Calculated properties

TS of the oxidative addition RhCl(PF₃)₂(g) + Si₂H₆(g) → Rh(SiH₃)₂Cl(PF₃)₂(g), singlet path by ωB97X-D3(BJ) => silicon–silicon separation in the breaking bond 2.43 Å, Mayer bond order (MBO) of the Si–Si bond being broken 0.70, Rh-Si distance (shorter forming bond) 2.42 Å, Rh-Si Mayer bond order (shorter forming bond) 0.50, Rh-Si distance (longer forming bond) 2.59 Å, Rh-Si Mayer bond order (longer forming bond) 0.44
gaseous Si(SiH3)2⁻, doublet, anion of: bis(silyl)silicon by ωB97X-D3(BJ) => Si-Si distance (center to ligand) 2.331 Å, Si-Si-Si angle (at the central atom) 88 degrees
second transition state in the aqueous cleavage of the Si-Si bond of Si(OH)2F-SiH3 (a cluster model of silicon) by HF, 3 further explicit waters, etchant at 1 mol/L, associative path; at this point: Si-Si breaks and 3 H transfers by B3LYP-D4/C-PCM => Si–Si distance to the leaving group 3.275 Å, imaginary frequency (absolute value) 168 cm-1
the gas-phase silylation SiH2Cl2 + Si2H6 → SiH3SiH2Cl + SiH3Cl by ωB97X-D3(BJ) => Si-Si distance (new bond in the first product) 2.33 Å, Si-Si Mayer bond order (new bond in the first product) 0.94, Hirshfeld charge of the reaction-site Si atom in the first product 0.25 e, interatomic distance R(Si-Cl) of the newly created bond in the second product 2.05 Å, MBO(Si–Cl) for the new bond in the second product 1.13, Hirshfeld charge at the Si center of the second product 0.34 e
first intermediate in the aqueous cleavage of the Si-Si bond of Si(OH)2-Si on an edge of a ten-atom cage cut from silicon and capped with H, as on a (100) face (a cluster model of silicon) by HF2⁻, 3 further explicit waters, etchant at 1 mol/L, associative path; at this point: adduct by B3LYP-D4/C-PCM => Si–Si distance to the leaving group 2.465 Å, Si–F distance to the incoming group 1.813 Å, entering group–reaction centre–leaving group bond angle 175 degrees
first intermediate in the aqueous cleavage of the Si-Si bond of SiH(OH)-SiH2 in the ring SiH(OH)(SiH2)4 (a cluster model of amorphous silicon) by HF2⁻, 3 further explicit waters, etchant at 1 mol/L, associative path; at this point: adduct by B3LYP-D4/C-PCM => Si–Si distance to the leaving group 2.351 Å, Si–F distance to the incoming group 1.896 Å, entering group–reaction centre–leaving group bond angle 85 degrees
second intermediate in the aqueous cleavage of the Si-Si bond of Si(SiH3)2(OH)-SiH3 (a cluster model of silicon) by F⁻, 1 further explicit water, etchant at 1 mol/L, associative path; at this point: with the bond broken and a new group on the center by B3LYP-D4/C-PCM => Si–Si distance to the leaving group 4.056 Å, Si–F distance to the incoming group 1.648 Å, entering group–reaction centre–leaving group bond angle 105 degrees
first transition state in the aqueous cleavage of the Si-Si bond of SiH2(SiH3)-SiH3 (a cluster model of silicon) by NH3, 3 further explicit waters, etchant at 1 mol/L, direct path with no adduct; at this point: Si-N forms and Si-Si breaks by B3LYP-D4/C-PCM => Si–Si distance to the leaving group 3.080 Å, imaginary frequency (absolute value) 137 cm-1, d(Si–N) of the forming bond 1.858 Å, angle of the bond being formed to the leaving-group bond 83 degrees
transition state in the aqueous oxidation of the Si-Si bond of Si(SiH3)2(OH)-SiH3 (a cluster model of silicon) by H2O2, no further explicit waters, etchant at 1 mol/L, one-step oxidation; at this point: 2 Si-O bonds form, Si-Si breaks, O-O breaks and H transfer by B3LYP-D4/C-PCM (remark: a closed shell was kept, though an open one is lower) => Si–Si distance to the leaving group 2.484 Å, imaginary frequency (absolute value) 529 cm-1, d(Si–O) of the forming bond 1.979 Å, angle of the bond being formed to the leaving-group bond 68 degrees
the second transition state in the aqueous cleavage of the Si-Si bond of Si(OH)3-SiH3 (a cluster model of silicon) by HF, 2 further explicit waters, etchant at 1 mol/L, associative path; at this point: Si-Si breaks and 2 H transfers by B3LYP-D4/C-PCM => Si–Si distance to the leaving group 3.402 Å, imaginary frequency (absolute value) 101 cm-1
gas-phase silylation SiHCl3 + SiHCl3 → SiHCl2SiCl3 + HCl by ωB97X-D3(BJ) => Si-Si distance (new bond in the first product) 2.31 Å, Si-Si Mayer bond order (new bond in the first product) 0.90, Hirshfeld charge of the reaction-site Si atom in the first product 0.25 e, interatomic distance R(H-Cl) of the newly created bond in the second product 1.28 Å, MBO(H–Cl) for the new bond in the second product 0.99
intermediate of the gas-phase oxidative addition Rh(MeCp) + Si2H6 → Rh(MeCp)(SiH3)2, triplet, with both the old and the new bonds by ωB97X-D3(BJ) => bond length d_Si–Si of the cleaving bond 2.30 Å, MBO of the breaking Si–Si bond 0.92, Rh–Si bond length (shorter bond formed by the reaction) 2.49 Å, rhodium–silicon Mayer bond order for the shorter bond formed during the reaction 0.48, r(Rh–Si) for the longer of the bonds formed in the reaction 2.50 Å, MBO of the longer Rh–Si bond formed by the reaction 0.46
second intermediate in the aqueous cleavage of the Si-Si bond of Si(OH)3-SiH3 (a cluster model of silicon) by OH⁻, 1 further explicit water, etchant at 1 mol/L, associative path; at this point: with the bond broken and a new group on the center by B3LYP-D4/C-PCM => Si–Si distance to the leaving group 4.448 Å
transition state in the aqueous oxidation of the Si-Si bond of SiH2(SiH3)-SiH3 (a cluster model of silicon) by Cl2, 3 further explicit waters, etchant at 1 mol/L, one-step oxidation; at this point: Si-O forms, Si-Cl forms, Si-Si breaks, Cl-Cl breaks and 2 H transfers by B3LYP-D4/C-PCM => Si–Si distance to the leaving group 2.527 Å, imaginary frequency (absolute value) 221 cm-1, d(Si–O) of the forming bond 2.669 Å, angle of the bond being formed to the leaving-group bond 165 degrees
the first intermediate in the aqueous cleavage of the Si-Si bond of SiH3-SiH3 (a cluster model of silicon) by HF2⁻, 3 further explicit waters, etchant at 1 mol/L, associative path; at this point: adduct by B3LYP-D4/C-PCM => Si–Si distance to the leaving group 2.443 Å, Si–F distance to the incoming group 1.914 Å, entering group–reaction centre–leaving group bond angle 176 degrees
third transition state in the aqueous cleavage of the Si-Si bond of SiH2(OH)-Si(SiH3)(GeH3)2 (a cluster model of SiGe) by F⁻, 3 further explicit waters, etchant at 1 mol/L, associative path; at this point: H transfer by B3LYP-D4/C-PCM => Si–Si distance to the leaving group 4.137 Å, imaginary frequency (absolute value) 1076 cm-1
the first transition state in the aqueous cleavage of the Si-Si bond of SiH(SiH3)2-SiH3 (a cluster model of silicon) by water (helped by F⁻), 3 further explicit waters, etchant at 1 mol/L, associative path; at this point: Si-O forms and 2 H transfers by B3LYP-D4/C-PCM => Si–Si distance to the leaving group 2.338 Å, imaginary frequency (absolute value) 111 cm-1, d(Si–O) of the forming bond 2.231 Å, angle of the bond being formed to the leaving-group bond 87 degrees
the first intermediate in the aqueous cleavage of the Si-Si bond of Si(SiH3)F2-SiH3 (a cluster model of silicon) by OH⁻, 3 further explicit waters, etchant at 1 mol/L, associative path; at this point: adduct by B3LYP-D4/C-PCM => Si–Si distance to the leaving group 2.358 Å, Si–O distance to the incoming group 1.703 Å, entering group–reaction centre–leaving group bond angle 119 degrees
third transition state in the aqueous cleavage of the Si-Si bond of SiH2(OH)-SiH2SiH3 (a cluster model of silicon) by OH⁻, 3 further explicit waters, etchant at 1 mol/L, associative path; at this point: H transfer by B3LYP-D4/C-PCM => Si–Si distance to the leaving group 4.053 Å, imaginary frequency (absolute value) 1143 cm-1
first transition state in the aqueous cleavage of the Si-Si bond of Si(OH)3-SiH3 (a cluster model of silicon) by F⁻, 6 further explicit waters, etchant at 1 mol/L, associative path; at this point: Si-F forms by B3LYP-D4/C-PCM => Si–Si distance to the leaving group 2.334 Å, imaginary frequency (absolute value) 106 cm-1, d(Si–F) of the forming bond 2.177 Å, angle of the bond being formed to the leaving-group bond 77 degrees
the first transition state in the aqueous cleavage of the Si-Si bond of SiH2-SiH2 in the ring SiH2(SiH2)3 (a cluster model of amorphous silicon) by HF, 3 further explicit waters, etchant at 1 mol/L, associative path; at this point: Si-F forms and 2 H transfers by B3LYP-D4/C-PCM => Si–Si distance to the leaving group 2.516 Å, imaginary frequency (absolute value) 84 cm-1, d(Si–F) of the forming bond 1.878 Å, angle of the bond being formed to the leaving-group bond 173 degrees
intermediate in the aqueous oxidation of the Si-Si bond of SiH2(OH)-SiH2PH2 (a cluster model of phosphorus-doped silicon) by HO2⁻, 3 further explicit waters, etchant at 1 mol/L, multistep oxidation; at this point: adduct by B3LYP-D4/C-PCM => Si–Si distance to the leaving group 2.377 Å
intermediate in the aqueous oxidation of the Si-Si bond of Si(AsH2)(SiH3)(OH)-SiH3 (a cluster model of silicon with arsenic) by HO2⁻, 3 further explicit waters, etchant at 1 mol/L, multistep oxidation; at this point: adduct by B3LYP-D4/C-PCM => Si–Si distance to the leaving group 2.354 Å
second transition state in the aqueous oxidation of the Si-Si bond of Si(SiH3)(OH)2-SiH3 (a cluster model of silicon) by HO2⁻, 3 further explicit waters, etchant at 1 mol/L, multistep oxidation; at this point: Si-O forms, Si-Si breaks, O-O breaks and 3 H transfers by B3LYP-D4/C-PCM => Si–Si distance to the leaving group 2.483 Å, imaginary frequency (absolute value) 220 cm-1